1. Y2PTe in R-3m, (11-20) face, film thickness 6.1 Å: r2SCAN+SOC work function 3.22 eV
2. Ti2Cr2CN3 in R-3m, (11-20) surface, 5.9 Å film: DFT-HSE06 (remark: doubtful: it includes the strain energy of another functional's geometry) surface energy γ 2.83 J/m2
3. Zr6FeBi2 in P31m, neutral missing Zr atom (14-fold site), supercell of 27 atoms: BEEF-vdW average DOS within approximately ±0.4 eV of the Fermi level 0.963 states/eV per atom
4. As2SSe2 in R-3m, freestanding sheet, 2-layer stack: PBEsol+D3(BJ) theoretical E_gap 0.55 eV; vs expt.: bulk As2SSe2 (amorphous): optical gap = 1.94 eV
5. TiCuSb in I4/mmm, (100) face, film thickness 11.6 Å: r2SCAN+SOC work function 4.40 eV
6. La6GeTe5 in C2/m, substitutional Se on the Te site (site 3 of 3), 1-in-15 replacement: r2SCAN+SOC average DOS within approximately ±0.4 eV of the Fermi level 0.545 states/eV per atom
7. KRb5Au2Br4 in C2/m: DFT-r2SCAN Debye characteristic temperature from elastic data 124.5 K
8. Mo3Co in Pm-3n: DFT-r2SCAN elastic constant C44 86.79 GPa, maximum atom-resolved spin moment 1.663 Bohr magnetons, Voigt-Reuss-Hill Poisson ratio ν_VRH 0.308, longitudinal sound velocity vl (polycrystalline) 6.374 km/s, shear sound speed (polycrystalline) 3.360 km/s, Debye characteristic temperature from elastic data 458.6 K
9. ScAl2 in P63/mmc: TASK average DOS within approximately ±0.4 eV of the Fermi level 0.485 states/eV per atom
10. MnAsSe4, freestanding sheet: DFT-HSE06 (remark: doubtful: this k-mesh is coarse for a metal) work function 5.46 eV
11. CdHg2ZnS4 in I-42m, substitutional Sb on the S site, 1-in-16 replacement: DFT-r2SCAN (remark: doubtful) total spin magnetic moment of the cell 0.333 Bohr magnetons, maximum atom-resolved spin moment 0.086 Bohr magnetons
12. H2V2O5 in C2/m, (100) face, film thickness 6.0 Å: DFT-r2SCAN z_max − z_min of the slab's atomic positions 4.757 angstrom, min. internuclear distance 1.002 angstrom
13. yttrium hexaboride in Pm-3m: PBEsol+SOC average DOS within approximately ±0.4 eV of the Fermi level 0.119 states/eV per atom
14. Sc2Si3 in Fdd2, (100) face, film thickness 9.0 Å: MS1 work function 3.45 eV
15. CoGaGe in Pnma, substitutional As on the Ge site, doped with 25% arsenic: WC average DOS within approximately ±0.4 eV of the Fermi level 0.580 states/eV per atom
16. InAl5As3Sb3 in P3m1, substitutional Ge on the Sb site (site 3 of 3), 1-in-9 replacement: DFT (LDA) (remark: doubtful) substitutional energy 0.53 eV
17. YAgSTe in C2/m: DFT-r2SCAN theoretical E_gap 1.76 eV
18. In2PAs in Cm, (010) surface, 10.6 Å film: r2SCAN+D3(BJ)-ATM (remark: doubtful: it includes the strain energy of another functional's geometry) surface energy γ 0.74 J/m2
19. WSSe in Pnnm, freestanding sheet, 2-layer stack: sX-LDA electron affinity χ 3.99 eV
20. Fe2Pt3 in Fdd2, (100) face, film thickness 4.6 Å: DFT-r2SCAN theoretical E_gap 0.00 eV
21. SnSi9 in I-4, Al substituting for Sn, 1 in 4: DFT-PBEsol (remark: doubtful) substitutional energy 0.41 eV
22. CsSr2O6I in R3: HLE16 ε∞ (isotropic average) 2.720, direction-averaged n(0) 1.649, optical birefringence (extraordinary minus ordinary) -0.040
23. Ti2W3, (0001) film, about 9 Å thick ({111} on the underlying cubic axes), with Al for the outermost Ti: DFT-PBEsol average DOS within approximately ±0.2 eV of the Fermi level 1.069 states/eV per atom
24. α-NaFeO2-type KCeS2: DFT-HSE06 (remark: doubtful) theoretical largest energy gap near the Fermi level 2.648 eV
25. Mg3RhPt2In3 in P-62m: PET-OMat-S (machine-learned potential) average volume per atom 18.6 Å^3/atom
26. ordered Ta0.5Nb0.5C in P-1, neutral missing C atom (site 5 of 5), supercell of 32 atoms: HSE03 average DOS within approximately ±0.4 eV of the Fermi level 0.309 states/eV per atom
27. CsAlF4 in P-62m, Hg substituting for Al, 1 in 6: DFT-r2SCAN total spin magnetic moment of the cell 1 Bohr magnetons, maximum atom-resolved spin moment 0.335 Bohr magnetons
28. Co4Pt5Ni in P4/mmm: DFT-PBEsol average DOS within approximately ±0.2 eV of the Fermi level 1.102 states/eV per atom, spin polarization P close to the Fermi level -56.00 %, Voigt–Reuss–Hill shear modulus 124.6 GPa, E_VRH 321.1 GPa, elastic constant C11 468.3 GPa, elastic constant C12 119.3 GPa
29. ordered Ge0.8125Si0.1875 in R3m, substitutional Pb on the Ge site (site 9 of 13), 1-in-39 replacement: DFT-PBEsol (remark: doubtful: it relaxed to a cell whose proportions differ from the given one's by over 8%) substitutional energy 1.01 eV
30. AgCdInSe3 in Cm, (010) face, film thickness 10.7 Å: PBEsol+D3 electron affinity χ 4.60 eV
31. Na2CdBr4 in Cmmm, neutral interstitial Cd, supercell of 28 atoms: BEEF-vdW theoretical largest energy gap near the Fermi level 1.961 eV, theoretical gap between the highest occupied and lowest unoccupied levels 0.924 eV
32. MoRu4Al3 in P4/mmm, neutral missing Al atom (site 2 of 3), supercell of 32 atoms: r2SCAN+D3(BJ) average DOS within approximately ±0.4 eV of the Fermi level 0.518 states/eV per atom